DFT results

Crystal; Symmetry; Method; Computed E_gap [eV]
SrInIO6; P-31c, #163; DFT-r2SCAN; 3.03
C13H11N; P2_1, #4; DFT-HSE06; 3.87